| crystal | case | functional | remark | result |
|---|---|---|---|---|
| a regular Al-O bond near the interface of amorphous Al2O3 on amorphous InGaZn4O7 | 1.3 Å into the amorphous Al2O3 from interface 2, total charge 0, reaction: Al-O + H2 → Al-H + H-O | RPBE + transition-state theory with a kT/h prefactor | one path at one site in one model; more than one step, with one saddle converged; not checked against measurements | decadic logarithm of the forward rate constant in 1/s, corrected for zero-point energy, at 125 °C -20.3; decadic logarithm of the forward rate constant in 1/s, corrected for zero-point energy, at 400 °C -6.5; log10 of the reverse-reaction rate per second with zero-point vibrational energy correction, 125 °C 7.2; log10 of the reverse-reaction rate per second with zero-point vibrational energy correction, 400 °C 9.7 |
| O vacancy near the monoclinic-HfO2(001)/amorphous-SiO2 interface | 2.5 Å into the monoclinic HfO2 from interface 1, total charge +1, reaction: H in the O vacancy → the vacancy + H on a nearby anion | r²SCAN + transition-state theory with a kT/h prefactor | one path at one site in one model; not checked against measurements | decadic logarithm of the forward rate constant in 1/s, corrected for zero-point energy, at 125 °C -26.5; decadic logarithm of the forward rate constant in 1/s, corrected for zero-point energy, at 400 °C -10.2; log10 of the reverse-reaction rate per second with zero-point vibrational energy correction, 125 °C 4.2; log10 of the reverse-reaction rate per second with zero-point vibrational energy correction, 400 °C 8.0 |
| O dangling bond (backed by one Si) near the interface of SiO2 on the polar faces of 4H-SiC | 3.3 Å into the amorphous SiO2 from interface 1, the Si face, (0001), of 4H-SiC against SiO2, total charge 0, reaction: O-H + H′2 → O-H′ + HH′ | HSE06 + transition-state theory with a kT/h prefactor | one path at one site in one model; this method missed its lab check | decadic logarithm of the forward rate constant in 1/s, corrected for zero-point energy, at 125 °C -27.6; decadic logarithm of the forward rate constant in 1/s, corrected for zero-point energy, at 400 °C -10.8; log10 of the reverse-reaction rate per second with zero-point vibrational energy correction, 125 °C -28.4; log10 of the reverse-reaction rate per second with zero-point vibrational energy correction, 400 °C -11.3 |
| germanium dangling bond back-bonded to three germanium atoms near the interface of GeO2 with Ge(001) | 0.9 Å into the Ge from interface 1, total charge 0, reaction: Ge-H + H′2 → Ge-H′ + HH′ | HSE06 + transition-state theory with a kT/h prefactor | one path at one site in one model; not checked against measurements | decadic logarithm of the forward rate constant in 1/s, corrected for zero-point energy, at 125 °C -22.9; decadic logarithm of the forward rate constant in 1/s, corrected for zero-point energy, at 400 °C -8.1; log10 of the reverse-reaction rate per second with zero-point vibrational energy correction, 125 °C -24.0; log10 of the reverse-reaction rate per second with zero-point vibrational energy correction, 400 °C -8.7 |
| O vacancy in the vicinity of the a-In3GaZn2O8/a-Al2O3 interface | 0.6 Å into the amorphous In3GaZn2O8 from interface 2, total charge +1, reaction: H in the O vacancy → the vacancy + H on a nearby anion | HSE06 + transition-state theory with a kT/h prefactor | one path at one site in one model; not checked against measurements | decadic logarithm of the forward rate constant in 1/s, corrected for zero-point energy, at 125 °C -6.1; decadic logarithm of the forward rate constant in 1/s, corrected for zero-point energy, at 400 °C 1.9 |
| near-interface N dangling bond back-bonded to two Si for Si3N4 on polar GaN faces | 2.4 Å into the amorphous Si3N4 from interface 2, the N face, (000-1), of GaN against Si3N4, total charge 0, reaction: N• + H2 → N-H + H | r²SCAN+rVV10 + transition-state theory with a kT/h prefactor | one path at one site in one model; the released atom ends up bonded, not free; not checked against measurements | decadic logarithm of the forward rate constant in 1/s, corrected for zero-point energy, at 125 °C 3.3; decadic logarithm of the forward rate constant in 1/s, corrected for zero-point energy, at 400 °C 7.5 |
| regular Al-O bond near the interface of Al2O3 on As-terminated In0.5Ga0.5As(001) | 1.0 Å into the amorphous Al2O3 from interface 1, the upper As-terminated (001) face of In0.5Ga0.5As against Al2O3, total charge 0, reaction: Al-O + H2 → Al-H + H-O | r²SCAN+rVV10 + transition-state theory with a kT/h prefactor | one path at one site in one model; the bonds that change differ from those named; not checked against measurements | decadic logarithm of the forward rate constant in 1/s, corrected for zero-point energy, at 125 °C -15.6; decadic logarithm of the forward rate constant in 1/s, corrected for zero-point energy, at 400 °C -3.7; log10 of the reverse-reaction rate per second with zero-point vibrational energy correction, 125 °C 10.4; log10 of the reverse-reaction rate per second with zero-point vibrational energy correction, 400 °C 11.7 |
| regular Al-O bond near the interface of Al2O3 on Ga-terminated GaAs(001) | 1.2 Å into the amorphous Al2O3 from interface 1, the upper cation-terminated (001) face of GaAs against Al2O3, total charge 0, reaction: Al-O + H2O → Al-OH + H-O | r²SCAN+rVV10 + transition-state theory with a kT/h prefactor | one path at one site in one model; not checked against measurements | decadic logarithm of the forward rate constant in 1/s, corrected for zero-point energy, at 125 °C 1.9; decadic logarithm of the forward rate constant in 1/s, corrected for zero-point energy, at 400 °C 6.6 |
| O vacancy in the vicinity of the a-In2O3/a-HfO2 interface | 2.4 Å into the amorphous In2O3 from interface 1, total charge +2, reaction: H in the O vacancy + H on a nearby anion → the vacancy + H2 | HISS + transition-state theory with a kT/h prefactor | one path at one site in one model; an end point may not be fully relaxed; may include a change elsewhere in the stack; the reactants have a lower arrangement; not checked against measurements | decadic logarithm of the forward rate constant in 1/s, corrected for zero-point energy, at 125 °C -4.9; decadic logarithm of the forward rate constant in 1/s, corrected for zero-point energy, at 400 °C 2.6 |
| Si dangling bond (three O back bonds) near the SiO2/Si(001) interface (model 2) | 2.6 Å into the amorphous SiO2 from interface 1, total charge 0, reaction: Si-H + NH3 → Si-NH2 + H2 | RPBE + transition-state theory with a kT/h prefactor | one path at one site in one model; not checked against measurements | decadic logarithm of the forward rate constant in 1/s, corrected for zero-point energy, at 125 °C -15.2; decadic logarithm of the forward rate constant in 1/s, corrected for zero-point energy, at 400 °C -3.5; log10 of the reverse-reaction rate per second with zero-point vibrational energy correction, 125 °C -16.8; log10 of the reverse-reaction rate per second with zero-point vibrational energy correction, 400 °C -4.4 |
| O vacancy in the vicinity of the a-InGa3Zn2O8/a-Al2O3 interface | 0.3 Å into the amorphous InGa3Zn2O8 from interface 1, total charge 0, reaction: the O vacancy + H2 → 2 H on its cations | r²SCAN+rVV10 + transition-state theory with a kT/h prefactor | one path at one site in one model; not checked against measurements | decadic logarithm of the forward rate constant in 1/s, corrected for zero-point energy, at 125 °C -3.9; decadic logarithm of the forward rate constant in 1/s, corrected for zero-point energy, at 400 °C 3.2 |
| a Si dangling bond (backed by three Si) near the interface of SiO2 on Si0.75Ge0.25(001) strained to Si | 0.8 Å into the Si0.75Ge0.25 from interface 2, total charge +1, reaction: Si-H + H on an anion → bare Si + H2 | HISS + transition-state theory with a kT/h prefactor | one path at one site in one model; the H2 is bound to the site; the reactants have a lower arrangement; the same calculation in HSE06 missed its lab check | decadic logarithm of the forward rate constant in 1/s, corrected for zero-point energy, at 125 °C 9.9; decadic logarithm of the forward rate constant in 1/s, corrected for zero-point energy, at 400 °C 11.3 |
| threefold-coordinated N with a dangling bond (bonded to three Ga) near SiO2/GaN interfaces on polar GaN faces | 0.8 Å into the GaN from interface 2, the N face, (000-1), of GaN against SiO2, total charge 0, reaction: N• + H2 → N-H + H | RPBE + transition-state theory with a kT/h prefactor | one path at one site in one model; a higher saddle may be missing; not checked against measurements | decadic logarithm of the forward rate constant in 1/s, corrected for zero-point energy, at 125 °C 0.9; decadic logarithm of the forward rate constant in 1/s, corrected for zero-point energy, at 400 °C 6.0; log10 of the reverse-reaction rate per second with zero-point vibrational energy correction, 125 °C -1.1; log10 of the reverse-reaction rate per second with zero-point vibrational energy correction, 400 °C 4.9 |
| Si4O5N2/Si(001) | Si dangling bond (backed by three Si, a model of the Pb1 centre) near the interface, 1.0 Å into the Si from interface 2, total charge 0, reaction: Si• + H2 → Si-H + H | HISS + transition-state theory with a kT/h prefactor | one path at one site in one model; the released atom ends up bonded, not free; the same calculation in HSE06 missed its lab check | decadic logarithm of the forward rate constant in 1/s, corrected for zero-point energy, at 125 °C 0.7; decadic logarithm of the forward rate constant in 1/s, corrected for zero-point energy, at 400 °C 5.9; log10 of the reverse-reaction rate per second with zero-point vibrational energy correction, 125 °C 7.0; log10 of the reverse-reaction rate per second with zero-point vibrational energy correction, 400 °C 9.6 |
| regular Hf-O bond near the a-HfO2/a-InGaZnO4 interface | 2.3 Å into the amorphous HfO2 from interface 1, total charge 0, reaction: Hf-O + H2 → Hf-H + H-O | HISS + transition-state theory with a kT/h prefactor | one path at one site in one model; not checked against measurements | decadic logarithm of the forward rate constant in 1/s, corrected for zero-point energy, at 125 °C 8.3; decadic logarithm of the forward rate constant in 1/s, corrected for zero-point energy, at 400 °C 10.4; log10 of the reverse-reaction rate per second with zero-point vibrational energy correction, 125 °C 7.9; log10 of the reverse-reaction rate per second with zero-point vibrational energy correction, 400 °C 10.2 |
| Si dangling bond back-bonded to two Si and one O near the interface of the HfO2/SiO2/Si(001) stack | 0.6 Å into the Si from interface 1, the upper (001) face of Si against SiO2, total charge 0, reaction: Si-H + HCl → Si-Cl + H2 | RPBE + transition-state theory with a kT/h prefactor | one path at one site in one model; not checked against measurements | decadic logarithm of the forward rate constant in 1/s, corrected for zero-point energy, at 125 °C -22.8; decadic logarithm of the forward rate constant in 1/s, corrected for zero-point energy, at 400 °C -8.0 |